Formula & Symmetry & Case & Functional & Calculated smallest direct gap [eV] & measured \\
\hline
CaAlSiH & P3m1 & biaxially strained by -3% in the (0001) plane & GW (G0W0 from PBE) & 1.886 & - \\
Al2BP3 & I-4m2 & -0.5% uniaxial strain along [100] & HSE06 & 1.758 & - \\
B1 sodium bromide & - & - & GW (G0W0 from PBE) & 6.834 & band gap 7.5 eV (NaCl structure, approximate value) \\
magnesium silicide & Fm-3m & uniaxial strain ε = +2.4% along [111] & r2SCAN & 2.197 & unstrained Mg2Si (fluorite, Fm-3m): smallest direct gap 2.1 eV (Γ15 to Γ1 transition, from optical spectra) \\
calcium chloride & Fm-3m & - & HSE06 & 6.411 & CaCl2 (Pnnm): band gap 10.5 eV (single crystal, XPS and quantum yield) \\
CaCdC2O6 & R-3 & - & PBE0@PBE & 7.160 & - \\
B2AsSb & P-4m2 & under 4 GPa pressure & PBE0 & 2.147 & - \\
LiI & Cmcm & - & HSE06@PBE & 5.107 & LiI (Fm-3m): band gap 6.0 eV \\
ordered Cd0.5Zn0.5S & P-4m2 & - & PBE0 & 3.079 & - \\
alpha-cesium chloride & Pm-3m & under 3 GPa pressure & PBEsol & 5.006 & CsCl (CsCl type, Pm-3m) at ambient pressure: band gap 8.3 eV (mostly low-temperature values) \\
CaCd2As2 & P-3m1 & at the lattice parameters of CaZn2As2 & HSE06@PBE & 1.269 & - \\
zinc-blende GaAs & F-43m & - & GW (G0W0 from PBE) & 1.219 & band gap 1.43 eV (sphalerite, at Γ) \\